DFT results

a-InGaZnO4 at a low density of 4.75 g/cm³, In atom (bonded to 5 O; 2.53 Å from the defect) at interstitial H (charge +1; as a hydroxyl; nearest metals In at 2.5 Å, In at 2.5 Å, Zn at 2.6 Å, In at 2.7 Å and In at 2.7 Å)
functional: LAK on r2SCAN geometries
remark: such values missed their lab check, which had only other elements; a learned potential made the glass
¹¹⁵In NMR quadrupolar coupling parameter C_Q: -171 MHz

zincblende indium phosphide, P monovacancy (V_P), net spin 1 μB at charge +2 and 0 μB at charge +1
functional: HISS
remark: one charge is never the lowest (negative U); one vibration describes it poorly; such values missed their lab check
effective phonon frequency ħΩ for charge state +2 in the +2/+1 configuration coordinate diagram: 7 meV
Huang–Rhys factor on the q = +1 potential energy surface, starting from the q = +2 structure: 68
effective phonon frequency ħΩ for charge state +1 in the +2/+1 configuration coordinate diagram: 9 meV
emission FWHM at 0 K for electron capture in charge state +2: 0.14 eV

interstitial hydrogen in amorphous gallium zinc oxide (Ga:Zn = 1:1)
functional: HSE06 (relaxed in HSE06)
remark: a learned potential made the glass; the activation energy is too high, to judge by measurements
σ(Em) for long-range migration from the deepest site, over samples, q = +1: 0.07 eV

adsorbate-free Ir (111) facet, O atom (bonded to 3 Ir of the surface) of reacted N2O (split into N2 (on Ir) and O (on Ir)), coverage 0.98 per nm²
functional: RPBE ΔSCF on r2SCAN+rVV10 geometries
remark: other products may be lower
O 1s core-level binding energy relative to EF (calibrated against one experimental peak): 530.28 eV

O3 on the bare (111) surface of bixbyite In2O3, coverage 0.56 per nm², intact
functional: HSE06-D3//r2SCAN+rVV10
remark: at best metastable, as a reacted form is lower in r2SCAN+rVV10
Ead (negative values indicate attraction to the surface): -0.96 eV

isolated neutral N–Ti atom pair, lowest electronic state found, spin-unrestricted
functional: scalar-relativistic r2SCAN
net number of unpaired electrons at 0.1 Å: 1
net number of unpaired electrons at 0.125 Å: 1
net number of unpaired electrons at 0.15 Å: 1
net number of unpaired electrons at 0.2 Å: 1
net number of unpaired electrons at 0.25 Å: 1
net number of unpaired electrons at 0.3 Å: 1

reaction N2H4* → 2 NH2* on Mo(110) precovered with 1.1 PhEt per nm², 1.75 nm² cell, PhEt: ethylbenzene
functional: rev-vdW-DF2
remark: this method missed its lab check on clean surfaces' barriers; any barrier to entering the layer is left out
transition-state level on the energy profile, with the gas-phase reactant as zero: -1.25 eV

monoclinic zirconia (P21/c), Pd hopping between interstitial positions, path: the lowest for long-range travel within one plane, charge 0
functional: DFT-r2SCAN
remark: a rival form or path lies close; not checked against measurements
diffusion barrier at -1.5% volume change under isotropic (hydrostatic) strain: 2.543 eV
diffusion barrier at +1.5% volume change under isotropic (hydrostatic) strain: 2.184 eV
migration energy at -2% biaxial strain in the (001) plane: 2.520 eV
migration energy at +2% biaxial strain in the (001) plane: 2.072 eV
activation energy for migration with uniaxial stress along [100] giving -1% strain: 2.402 eV
activation energy for migration with uniaxial stress along [100] giving +1% strain: 2.333 eV